Simulation summary

Q: What does r2SCAN+rVV10 give for the (-101) surface of monoclinic (P21/c) HfO2 (with water at a chemical potential of -1.0 eV from a free molecule's energy at 0 K, lowest termination found) (remark: this method missed its lab check)?
A: The surface energy is 1.13 J/m².